## diindium trioxide (No. 12)
hybrid DFT (HSE06) results
theoretical Eg: 2.02 eV
experiment: In2O3 (Ia-3): band gap 2.7 eV (300 K, indirect)

## RuMo₄Ni (No. 156), under 2.5 GPa pressure
SOGGA results
average volume per atom: 14.2 Å3/atom